Computed values

InB₃P₃As [Cm]; r2SCAN (remark: doubtful: the gap is so narrow that the bands may be crossed or inverted); calculated direct gap E_g,dir: 0.415 eV
hafnium titanium niobium silicide (HfTiNb₂Si₈) [P2]; r2SCAN; electronic density of states near the Fermi level (within about 0.4 eV): 0.257 states/eV per atom